the reaction cyclo[C(CHCH)CHCHCHCHCH]* + O* → cyclo[C(CHC)CHCHCHCHCH]* + OH* on Mo(111); optB88-vdW//rev-vdW-DF2 (remark: not checked against measurements); ΔE$_{rxn}$ (species adsorbed separately) 0.01 eV
H-transfer step from adsorbed CHC to the Ru(10$\bar{1}$1) surface, CHC* → C2* + H*; optB88-vdW//rev-vdW-DF2 (remark: not checked against measurements); ΔE$_{rxn}$ (species adsorbed separately) 0.47 eV